ScRbCs2F6, (110) film, about 13 Å thick, orientation given in the ordered crystal's axes, with bromine in place of the outermost fluorine | HISS+SOC | ionization energy 5.92 eV
CdI2, Zn substituting for Cd in a sheet, 1 in 16 | optPBE-vdW | ionization energy 6.53 eV
orthorhombic V2NiO6(010) [No. 38], film thickness 5.3 Å | HSEsol | ionization energy 8.90 eV
orthorhombic InRbPo(001) [No. 63], film thickness 13.8 Å | HSEsol (remark: doubtful: this k-mesh is coarse for a metal) | ionization energy 3.56 eV
Cs5HF4 [I4/m], (110) surface, 6.7 Å film | r2SCAN+D3(BJ)-ATM+SOC | ionization energy 3.29 eV
trigonal K2FrH3(11-20) [No. 164], film thickness 4.1 Å | HSE | ionization energy 4.02 eV
monoclinic InHg2AgS4(010) [No. 8], film thickness 8.2 Å | DFT-LDA | ionization energy 5.74 eV
monoclinic In2ZnAg2S5(010) [No. 8], film thickness 7.9 Å | HSE | ionization energy 6.26 eV
monoclinic TlSrO2Br(010) [No. 11], film thickness 4.4 Å | r²SCAN | ionization energy 6.04 eV
monoclinic ScSbSe2Te [No. 8], sheet, 1L | r2SCAN+D3(BJ) (remark: doubtful) | ionization energy 5.25 eV
PtHf3S8, neutral S-site vacancy (site 4 of 4) in a sheet, 36-atom simulation cell | r²SCAN (remark: doubtful) | ionization energy 6.46 eV
orthorhombic ordered Mg0.2Zn0.8O(010) [No. 71], film thickness 6.4 Å | TASK | ionization energy 4.71 eV
Rb2PBr5, (100) film, about 12 Å thick, orientation given in the ordered crystal's axes, with iodine in place of the outermost bromine | r²SCAN | ionization energy 5.86 eV
rhombohedral Ni2ZrCaSb2(11-20) [No. 160], film thickness 8.7 Å | r2SCAN+rVV10 | ionization energy 3.85 eV
orthorhombic Cd3PbSe2Te2(010) [No. 38], film thickness 10.1 Å | HSE | ionization energy 5.56 eV
monoclinic Pb3SSeTe(100) [No. 12], film thickness 13.0 Å | HISS | ionization energy 4.85 eV
monoclinic BiSb3Te6(010) [No. 11], film thickness 6.4 Å | HSE (remark: doubtful) | ionization energy 4.54 eV
beta-ZrBaF6(110), film thickness 6.3 Å | r2SCAN+D3(BJ)-ATM | ionization energy 8.64 eV
monoclinic TlSbF6(100) [No. 12], film thickness 11.4 Å | HSE12s | ionization energy 9.05 eV
monoclinic HgK2SeTe(100) [No. 11], film thickness 15.9 Å | DFT-LDA | ionization energy 3.91 eV
CaBi2S4, neutral S vacancy (6-fold site) in a sheet, 28-atom cell | r²SCAN (remark: doubtful) | ionization energy 5.30 eV
Ga3AlAs3Sb [R3m], (11-20) surface, 6.1 Å film | r²SCAN | ionization energy 5.22 eV
orthorhombic Hg2MgTe3(010) [No. 44], film thickness 6.9 Å | GGA-PBEsol | ionization energy 5.41 eV
monoclinic Pb2Tl2Se3(110) [No. 12], film thickness 12.4 Å | GGA-PBEsol | ionization energy 4.53 eV